Calculated properties

SiBr₂Cl adsorbed on the (110) facet of Mo₃Si with Si as the terminating layer by optB88-vdW//rev-vdW-DF2 (remark: the same calculation in rev-vdW-DF2 missed its lab check) => ΔE_form (ref. HCl(g), SiH₄(g), HBr(g), H₂(g)) -4.05 eV